When IrNi3GeSi3 (R3) is calculated with r2SCAN, the cell volume per atom is 12 Å³ per atom.
When the monoclinic MgCd3S2Te2(010) surface (Cm) (8.7 Å film) is calculated with PBEsol, the valence band maximum below the vacuum level is 5.7 eV.
When tetragonal Pd2FePt3Co2Ni2 (I4mm) is calculated with PBEsol, the N(E) within ~0.4 eV of EF is 1.288 states/eV per atom, the spin polarization near the Fermi level is -35.40 %, the largest atomic spin magnetic moment is 2.905 μ_B and the mixing energy relative to PdFe2CoNi and PdPt2CoNi in the P4mm structure is -5.979 meV per atom.
When the monoclinic HfTi4MoN6(110) surface (C2/m) (8.6 Å film) is calculated with r2SCAN, the surface formation energy is 2.2 J/m².
We ran HSE06+D3(BJ) on an O-on-S substitution (O_S) (site 1 of 4) in trigonal Hf4S4Se3Te (P3m1) (1 in 12) and found that its substitutional energy is -1.8 eV.
When a Ti-on-Zr substitution (Ti_Zr) in monoclinic zirconium tritelluride (P2_1/m) (1 in 8) is calculated with optB86b-vdW (remark: doubtful: it includes the strain energy of another functional's geometry), the substitutional energy is 0.9 eV.
We ran r2SCAN on the tetragonal CrNi4(100) surface (I4/m) (8.3 Å film) (remark: doubtful) and found that its surface formation energy is 3.2 J/m².
When trigonal LaAgSeSO8 (P3m1) is calculated with r2SCAN, the reflectivity at 589 nm is 8.156 %, the 589 nm refractive index is 1.800, the 589 nm extinction coefficient is 0.000, the 193 nm refractive index is 1.913 and the 193 nm extinction coefficient is 0.409.